Computed values

GeSi2O6 (C222, No. 21), under biaxial strain of -2.25% in the (001) plane / rigid-ion Morse (force field) / atomic volume: 14.6 Å³/atom
Al2PAs (P-4m2) / PBE / static relative permittivity: 11.0